PdNiGeSi (space group Pmm2), under an applied pressure of 4.5 GPa
functional: DFT-PBE
longest distance from Pd to its first shell of neighbours: 2.826 Å
change in volume: -3.032 %